Simulation summary

Crystal  Functional  Remark  Calculated electronic gap not counting tail states [eV]
amorphous As₂₇Si₂₀Ge₇S₄₆  HSE06  a learned potential made the glass  2.65
amorphous Sb15Ge11.5S73.5  r2SCAN+D3  a learned potential made the glass  2.04
amorphous As₂₄Ge₁₁.₅Te₅₆.₁Se₈.₄  HSE06  a learned potential made the glass  1.42
amorphous As₂₄Si₂₀Ge₁₁.₅Se₄₄.₅  r2SCAN+D3  a learned potential made the glass  1.79
amorphous As27Ge18Si14Te33.6Se7.4  HSE06  a learned potential made the glass  1.50